Within r2SCANh, Br5IInLaNa2 in #1 is found to have a computed smallest valence-to-conduction band gap at the same k-point of 4.079 eV.

Within rev-vdW-DF2, ordered Mg0.5Zn0.5GeAs2 in #7 is found to have a computed band gap of 0.36 eV.

Ga2AlNAs2 in Cm was studied in HSEsol, where its computed band gap equals 0.00 eV.

Nb2P3 in #187 was studied in r2SCAN+SOC, where its mean atomic volume equals 17.0 Å³ per atom.

Within r2SCAN meta-GGA, ordered Hg0.5Zn0.5S0.5Te0.5 in #24 is found to have a formation enthalpy of -0.46 eV atom⁻¹.

Within r2SCAN meta-GGA, FrTl2TaO4 in I-42m (remark: without LO-TO splitting) is found to have a highest Γ-point phonon frequency of 824 cm⁻¹.

BaBi2Ca2OSr in #107 was studied in r2SCAN meta-GGA, where its mean atomic volume equals 30.3 Å³ per atom.

Al6As3N2P in #156 was studied in GGA-PBEsol, where its G_VRH equals 33.56 GPa, its modulus of elasticity (Hill average) equals 89.61 GPa, its C11 equals 124.3 GPa, its C12 equals 75.85 GPa, its C13 equals 55.27 GPa and its C33 equals 202.5 GPa.

Within HSEsol, ordered Mg0.5Cd0.5S0.5Te0.5 in #156 (+1% uniaxial strain along [0001]) is found to have a computed smallest valence-to-conduction band gap at the same k-point of 1.431 eV, a strain energy of 0.475 meV atom⁻¹ and a tension-positive uniaxial stress of 0.616 GPa.

Within HISS, AuGeLa2 in #38 (on the lattice of La2RhGe) is found to have a density of states within about 0.2 eV of the Fermi energy of 0.537 states/eV per atom and a ⟨v_F⟩ of 4.247 10⁵ m/s.

Within GGA-PBEsol, SrMo2O4 in I41/amd is found to have a mean atomic volume of 12.3 Å³ per atom.

Within GGA-PBEsol, ordered AlP0.5As0.5 in #31 is found to have a softest optical mode frequency at q = 0 (negative if unstable) of 86.71 cm⁻¹.